ordered Hf0.5Zr0.5O2 (Pc), La_Zr defect, polar orthorhombic phase, Hf and Zr in alternate (001) planes, charge +1, spin 1, about C1 symmetry, nucleus: Hf with 7 O at 2.02 to 2.27 Å, 7.73 Å from the atom with the most spin / hybrid DFT (HSE06) (remark: a lower, rearranged state exists; the defect's images may have set the spin's place; the isotropic part lacks core polarization) / smallest-magnitude principal value of the ¹⁷⁷Hf hyperfine tensor 5.32 MHz / hafnium-177 hyperfine interaction tensor eigenvalue with the middle absolute value 5.48 MHz / ¹⁷⁷Hf principal hyperfine coupling constant (largest in magnitude) 12.9 MHz
electron-induced heterolytic cleavage WH2 → WH⁺ + H⁻ in the gas phase / B2GP-PLYP-D3(BJ)//ωB97X-D3(BJ) (remark: not checked against measurements) / thermodynamic threshold (T = 0 K) 10.22 eV
the reaction Ni(acac)2(g) + 2 Al(CH3)3(g) → Ni(s) + 2 Al(acac)(CH3)2(g) + C2H2(g) + 2 H2(g), acac: acetylacetonate / optB88-vdW//rev-vdW-DF2 (remark: this method missed its lab check, putting depositions too far uphill) / electronic reaction energy ΔEr -1.38 eV / Gibbs free energy of reaction at 200 °C and 1 bar partial pressure of each gas -2.71 eV / Gibbs free energy of reaction at 300 °C and 1 bar partial pressure of each gas -2.92 eV / Gibbs free energy of reaction at 400 °C and 1 bar partial pressure of each gas -3.13 eV
180° domain boundary on (11-20) in wurtzite BeO, the armchair inversion boundary, at -4% biaxial strain across the polar axis / DFT (r2SCAN) (remark: not checked against measurements) / domain-wall energy 293.1 mJ/m² / Ea for one-step motion of the whole domain wall, per unit area 382.0 mJ/m² / polarization difference across the domain wall 274.1 μC/cm2
amorphous oxide with a metal composition of In:Ga:Zn = 1:2:1, Ga atom (with a share of the trapped electrons; neighbours O at 1.92, 1.93 and 1.96 Å; nearest metal Ga at 2.58 Å; 1.51 Å from the defect) at an O vacancy (charge 0; the missing O was bonded to 2 Ga and 1 Zn; nearest metals Ga at 1.5 Å, Ga at 1.6 Å, Zn at 2.1 Å, Zn at 3.4 Å and Ga at 3.5 Å) / LAK on r2SCAN geometries (remark: such values missed their lab check; a learned potential made the glass) / ⁷¹Ga QCC (C_Q) -23.6 MHz / electric-field-gradient (EFG) asymmetry η 0.58
beta-gallium oxide, Mn_Ga defect, charge +1, spin 3/2, on the Ga site with 6 O at a mean 2.00 Å, about Cs symmetry, nucleus: Ga with 6 O at 1.92 to 2.13 Å, 3.1 Å from the atom with the most spin, mean of 2 alike / hybrid DFT (HSE06) (remark: the isotropic part lacks core polarization) / smallest-magnitude principal value of the ⁶⁹Ga hyperfine tensor 10.0 MHz / middle principal value of A(⁶⁹Ga) by magnitude 10.2 MHz / ⁶⁹Ga A-tensor eigenvalue of largest magnitude 13.1 MHz
planar-constrained hexagonal h-AlN with 4.17% of the cations replaced by Zn and 4.17% by Zr, stress-free, one quasi-random Al44Zn2Zr2N48 cell / DFT (LDA) (remark: not checked against measurements) / lattice parameter a 3.300 angstrom / unit-cell edge c 4.158 angstrom
rhombohedral (R3m) InGaZnO4 in which 4% of the Ga is replaced by Hf ([Hf] = 4.9×10²⁰ cm⁻³), crystal with Ga and Zn in separate layers, periodic array of neutral dopants, at the undoped r2SCAN lattice, no spin-orbit coupling / TASK on r2SCAN geometries (remark: the same calculation in HSE06 missed its lab check) / EF relative to the VB edge 3.390 eV / absorption-edge blueshift 0.728 eV / optical (conductivity) effective mass of electrons 0.373 m_e / ħω_p 1.35 eV
the gas-phase dissociative ionization e⁻ + TaEtCl2 → TaCl2⁺ + C2H5 + 2 e⁻ / r2SCAN-D4//ωB97X-D3(BJ) (remark: not checked against measurements; a ground state's spin is unsure) / thermodynamic threshold (T = 0 K) 10.44 eV
clean Mo(110) surface, Cl atom (in Cl3Mo; bonded to Mo, and to Mo of the surface) of the adsorbed product of the step MoCl4* → MoCl3* + Cl* (earlier: MoCl5 dissociates at its bond to Cl), coverage 0.89 per nm² / RPBE ΔSCF on r2SCAN+rVV10 geometries (remark: not checked against measurements; the product may have lower forms) / BE(Cl 2p3/2) + Φ(adsorbate-free surface) − BE(Cl 2p3/2, Cl bonded to H in HCl gas) -4.29 eV
Si2N2O glass, reaction Si-O + H2O → Si-OH + H-O of one molecule with one Si-O bond, at one 1.64 Å bond picked as typical, with the attacked Si bonded to 1 O and 3 N, and the leaving O to 2 Si at an angle of 128° to the bond / r2SCAN+rVV10 (remark: this method missed its lab check on reaction energies; a learned potential made the glass; other bonds change too; the attacked bond doesn't fully break) / net reaction energy E_rxn (reference: molecule in vacuum and empty glass matrix, negative values favorable) 1.32 eV
V_As near the interface of Al2O3 with cation-terminated In0.5Ga0.5As(001), 1.9 Å into the In0.5Ga0.5As from interface 2, the lower cation-terminated (001) face of In0.5Ga0.5As against Al2O3, at a site bonded to 2 Ga + 2 In / hybrid DFT (HSE06) (remark: one site in one model; includes a wider rearrangement of the stack; the defect moves or rebonds away from this site; this method missed its lab check) / U_eff = E(q+1) + E(q−1) − 2E(q) at q = +2 -0.58 eV / U_eff = E(q+1) + E(q−1) − 2E(q) at q = +1 1.01 eV
SiO2 (amorphous, dried, strained exposed Si, 1.4 free OH/nm²), reaction SiCl4 → SiCl3* + Cl* (opening one of the surface's Si-O bonds), 1.45 nm² cell, gas at 10 Pa / transition-state theory on rev-vdW-DF2//r2SCAN+rVV10 (remark: this method missed its lab check on sticking probabilities; one patch of a glass that a learned potential made; the slab has a lower form) / Arrhenius activation energy referenced to the adsorbed state at 250 °C 0.63 eV / common logarithm of the forward reaction rate coefficient (per second, from the adsorbed state) at 250 °C 5.7 / log10 of the reverse rate constant in s⁻¹ at 250 °C -0.8 / log10 of the forward rate per site in s⁻¹ at 250 °C, ignoring the reverse reaction -2.4
one added water molecule (whole or as two hydroxyls) in amorphous In-Ga oxide (In:Ga = 3:1), at a site beside a void where it rests at charge 0 as two hydroxyls, with O bonded to Ga at 1.97 Å, In at 2.23 Å, In at 2.63 Å, and O bonded to Ga at 1.91 Å, In at 2.28 Å / HISS (remark: a learned potential made the glass; not checked against measurements, and a related check on crystals missed; one site in one model) / relative energy of the two-OH form (intact molecule taken as zero) -1.03 eV
Pd2Si (P-62m), interstitial N, most stable site, N next to 2 Si / DFT (r2SCAN) (remark: rough, from a coarse k-mesh) / relaxation volume 8.7 Å^3
c-silicon, Al_Si defect, in its lowest form at each charge / hybrid DFT (HSE06) / triply degenerate eigenvalue of the elastic dipole tensor (q = -1, EF = Ev, > 0 for dilatation of the crystal) 3.3 eV